With transition-state theory on rev-vdW-DF2//r2SCAN+rVV10, we obtain for the reaction Mo(CO)6 → MoC6O6* (in which its C bonds to the surface's O) on aminated monoclinic HfO2(001), with 3.8 bridging NH2 and 3.8 bridging OH per nm² (1.06 nm² cell, gas at 10 Pa) (remark: this method missed its lab check on sticking probabilities; the product can fall back, so it assumes a further step that takes 1 s; the slab has a lower form; with estimated vibrations) a common logarithm of the net per-site reaction rate in s⁻¹ at 150 °C, competition from other reactions ignored of -14.8, a common logarithm of the net per-site reaction rate in s⁻¹ at 250 °C, competition from other reactions ignored of -14.7, a common logarithm of the net per-site reaction rate in s⁻¹ at 350 °C, competition from other reactions ignored of -14.7 and a common logarithm of the net per-site reaction rate in s⁻¹ at 450 °C, competition from other reactions ignored of -14.7.
With transition-state theory on r2SCAN+rVV10, we obtain for the reaction N-H* + RuCp2 → N-Ru(C5H5)* + CpH (RuCp2 = bis(cyclopentadienyl)ruthenium) on NH-terminated TiN(111) (a full NH monolayer on the sites of the next N layer) (supercell area 0.93 nm², p_gas = 10 Pa) (remark: this method missed its lab check on sticking probabilities) a common logarithm of the net per-site reaction rate in s⁻¹ at 150 °C, competition from other reactions ignored of -28.1, a common logarithm of the net per-site reaction rate in s⁻¹ at 250 °C, competition from other reactions ignored of -22.6, a common logarithm of the net per-site reaction rate in s⁻¹ at 350 °C, competition from other reactions ignored of -18.7 and a common logarithm of the net per-site reaction rate in s⁻¹ at 450 °C, competition from other reactions ignored of -16.0.